r2SCAN+rVV10 predicts that Ge$_{29}$Sb$_{18}$Se$_{53}$ glass (remark: a learned potential made the glass) has an average Born effective charge of Ge of 2.20 e, an average Born effective charge of Sb of 2.15 e and an average Born effective charge of Se of -1.94 e.

r2SCAN+rVV10 predicts that Si$_{0.51}$Ca$_{0.39}$B$_{0.1}$O$_{1.174}$N$_{0.258}$ glass (remark: a learned potential made the glass) has an average Born effective charge of B of 1.91 e, an average Born effective charge of Ca of 2.37 e, an average Born effective charge of N of -2.08 e, an average Born effective charge of O of -1.82 e and an average Born effective charge of Si of 3.07 e.

r2SCAN+rVV10 gives 73.2SiO$_2$–23.7ZrO$_2$–3.1P$_2$O$_5$ glass (mol%) (remark: a learned potential made the glass; the cells have voids) an average Born effective charge of O of -1.80 e, an average Born effective charge of P of 3.52 e, an average Born effective charge of Si of 3.38 e and an average Born effective charge of Zr of 4.40 e.

r2SCAN+rVV10 gives Si$_{0.53}$B$_{0.25}$Sr$_{0.22}$O$_{0.793}$N$_{0.574}$ glass (remark: a learned potential made the glass) an average Born effective charge of B of 1.89 e, an average Born effective charge of N of -2.11 e, an average Born effective charge of O of -1.84 e, an average Born effective charge of Si of 3.12 e and an average Born effective charge of Sr of 2.48 e.

r2SCAN+rVV10 predicts that Al$_{0.58}$Si$_{0.42}$O$_{0.684}$N$_{0.684}$ glass (remark: a learned potential made the glass) has an average Born effective charge of Al of 2.76 e, an average Born effective charge of N of -2.31 e, an average Born effective charge of O of -1.98 e and an average Born effective charge of Si of 3.17 e.

r2SCAN+rVV10 gives 47.1Bi$_2$O$_3$–52.9BaO glass (mol%) (remark: a learned potential made the glass) an average Born effective charge of Ba of 2.79 e, an average Born effective charge of Bi of 3.34 e and an average Born effective charge of O of -2.37 e.

r2SCAN+rVV10 gives Si$_{0.84}$Zr$_{0.16}$O$_{0.301}$N$_{1.133}$ glass (remark: a learned potential made the glass) an average Born effective charge of N of -2.52 e, an average Born effective charge of O of -2.16 e, an average Born effective charge of Si of 3.32 e and an average Born effective charge of Zr of 4.48 e.

r2SCAN+rVV10 gives Al$_{0.64}$Si$_{0.25}$B$_{0.11}$O$_{0.829}$N$_{0.53}$ glass (remark: a learned potential made the glass) an average Born effective charge of Al of 2.73 e, an average Born effective charge of B of 2.04 e, an average Born effective charge of N of -2.21 e, an average Born effective charge of O of -1.89 e and an average Born effective charge of Si of 3.10 e.

r2SCAN+rVV10 gives Si$_{42}$Se$_{58}$ glass (remark: a learned potential made the glass) an average Born effective charge of Se of -1.21 e and an average Born effective charge of Si of 1.67 e.

r2SCAN+rVV10 gives 78SiO$_2$–16.5Na$_2$O–5.5P$_2$O$_5$ glass (mol%) (remark: a learned potential made the glass) an average Born effective charge of Na of 1.09 e, an average Born effective charge of O of -1.57 e, an average Born effective charge of P of 3.18 e and an average Born effective charge of Si of 3.13 e.

r2SCAN+rVV10 predicts that 71ZnO–15GeO$_2$–14WO$_3$ glass (mol%) (remark: a learned potential made the glass) has an average Born effective charge of Ge of 3.31 e, an average Born effective charge of O of -1.95 e, an average Born effective charge of W of 5.30 e and an average Born effective charge of Zn of 2.20 e.

r2SCAN+rVV10 gives Ga$_{22}$Ge$_{15}$Se$_{63}$ glass (remark: a learned potential made the glass) an average Born effective charge of Ga of 2.44 e, an average Born effective charge of Ge of 2.46 e and an average Born effective charge of Se of -1.44 e.

r2SCAN+rVV10 gives amorphous Si60B32Al8 oxynitride with 50% N (remark: a learned potential made the glass) an average Born effective charge of Al of 2.75 e, an average Born effective charge of B of 2.03 e, an average Born effective charge of N of -2.09 e, an average Born effective charge of O of -1.82 e and an average Born effective charge of Si of 3.22 e.

r2SCAN+rVV10 predicts that Al$_{0.73}$La$_{0.27}$O$_{0.644}$N$_{0.571}$ glass (remark: a learned potential made the glass) has an average Born effective charge of Al of 2.56 e, an average Born effective charge of La of 3.98 e, an average Born effective charge of N of -2.60 e and an average Born effective charge of O of -2.28 e.

r2SCAN+rVV10 predicts that 73.9In$_2$O$_3$–26.1MgO glass (mol%) (remark: a learned potential made the glass) has an average Born effective charge of In of 3.20 e, an average Born effective charge of Mg of 2.07 e and an average Born effective charge of O of -2.13 e.

r2SCAN+rVV10 gives 46.2HfO$_2$–38.5TiO$_2$–9.9La$_2$O$_3$–5.5SiO$_2$ glass (mol%) (remark: a learned potential made the glass) an average Born effective charge of Hf of 5.07 e, an average Born effective charge of La of 4.43 e, an average Born effective charge of O of -2.48 e, an average Born effective charge of Si of 3.52 e and an average Born effective charge of Ti of 4.64 e.

r2SCAN+rVV10 predicts that 58.2TiO$_2$–21.2La$_2$O$_3$–20.6HfO$_2$ glass (mol%) (remark: a learned potential made the glass) has an average Born effective charge of Hf of 4.98 e, an average Born effective charge of La of 4.38 e, an average Born effective charge of O of -2.52 e and an average Born effective charge of Ti of 4.64 e.

r2SCAN+rVV10 predicts that 21.2Al$_2$O$_3$–32.9TiO$_2$–15.8B$_2$O$_3$–30.1SiO$_2$ glass (mol%) (remark: a learned potential made the glass) has an average Born effective charge of Al of 2.86 e, an average Born effective charge of B of 2.41 e, an average Born effective charge of O of -1.84 e, an average Born effective charge of Si of 3.47 e and an average Born effective charge of Ti of 4.10 e.

r2SCAN+rVV10 predicts that 11.1Ta$_2$O$_5$–88.9TeO$_2$ glass (mol%) (remark: a learned potential made the glass) has an average Born effective charge of O of -2.34 e, an average Born effective charge of Ta of 6.74 e and an average Born effective charge of Te of 4.43 e.

r2SCAN+rVV10 gives amorphous Ge15S85 (remark: a learned potential made the glass) an average Born effective charge of Ge of 2.37 e and an average Born effective charge of S of -0.42 e.

r2SCAN+rVV10 predicts that Al$_{0.68}$Mg$_{0.32}$O$_{1.025}$N$_{0.21}$ glass (remark: a learned potential made the glass) has an average Born effective charge of Al of 2.56 e, an average Born effective charge of Mg of 2.01 e, an average Born effective charge of N of -2.16 e and an average Born effective charge of O of -1.88 e.

r2SCAN+rVV10 gives 71Al$_2$O$_3$–29P$_2$O$_5$ glass (mol%) (remark: a learned potential made the glass) an average Born effective charge of Al of 2.81 e, an average Born effective charge of O of -1.68 e and an average Born effective charge of P of 3.51 e.

r2SCAN+rVV10 gives amorphous Hf52La37Al11 oxide (remark: a learned potential made the glass) an average Born effective charge of Al of 2.84 e, an average Born effective charge of Hf of 4.78 e, an average Born effective charge of La of 4.19 e and an average Born effective charge of O of -2.48 e.

r2SCAN+rVV10 predicts that 52ZnO–28GeO$_2$–20WO$_3$ glass (mol%) (remark: a learned potential made the glass) has an average Born effective charge of Ge of 3.51 e, an average Born effective charge of O of -1.88 e, an average Born effective charge of W of 5.08 e and an average Born effective charge of Zn of 2.25 e.

r2SCAN+rVV10 predicts that 25Al$_2$O$_3$–50SiO$_2$–25CaO glass (mol%) (remark: a learned potential made the glass) has an average Born effective charge of Al of 2.64 e, an average Born effective charge of Ca of 2.38 e, an average Born effective charge of O of -1.73 e and an average Born effective charge of Si of 3.09 e.

r2SCAN+rVV10 gives Hf$_{0.91}$Sc$_{0.09}$O$_{1.212}$N$_{0.495}$ glass (remark: a learned potential made the glass) an average Born effective charge of Hf of 4.88 e, an average Born effective charge of N of -3.23 e, an average Born effective charge of O of -2.63 e and an average Born effective charge of Sc of 3.84 e.

r2SCAN+rVV10 gives 59SiO$_2$–33SrO–8CaO glass (mol%) (remark: a learned potential made the glass) an average Born effective charge of Ca of 2.34 e, an average Born effective charge of O of -1.75 e, an average Born effective charge of Si of 3.05 e and an average Born effective charge of Sr of 2.43 e.

r2SCAN+rVV10 gives 60SiO$_2$–40MgO glass (mol%) (remark: a learned potential made the glass) an average Born effective charge of Mg of 2.04 e, an average Born effective charge of O of -1.67 e and an average Born effective charge of Si of 3.10 e.

r2SCAN+rVV10 gives Si$_{0.53}$Al$_{0.47}$O$_{0.938}$N$_{0.551}$ glass (remark: a learned potential made the glass) an average Born effective charge of Al of 2.76 e, an average Born effective charge of N of -2.22 e, an average Born effective charge of O of -1.88 e and an average Born effective charge of Si of 3.19 e.

r2SCAN+rVV10 gives Si$_{0.8}$B$_{0.2}$O$_{1.178}$N$_{0.481}$ glass (remark: a learned potential made the glass) an average Born effective charge of B of 2.06 e, an average Born effective charge of N of -2.02 e, an average Born effective charge of O of -1.71 e and an average Born effective charge of Si of 3.23 e.

r2SCAN+rVV10 predicts that 59Bi$_2$O$_3$–41Nb$_2$O$_5$ glass (mol%) (remark: a learned potential made the glass) has an average Born effective charge of Bi of 4.40 e, an average Born effective charge of Nb of 5.79 e and an average Born effective charge of O of -2.58 e.

r2SCAN+rVV10 predicts that 59.2SnO$_2$–21.8In$_2$O$_3$–19Ga$_2$O$_3$ glass (mol%) (remark: a learned potential made the glass) has an average Born effective charge of Ga of 3.03 e, an average Born effective charge of In of 3.37 e, an average Born effective charge of O of -2.08 e and an average Born effective charge of Sn of 4.04 e.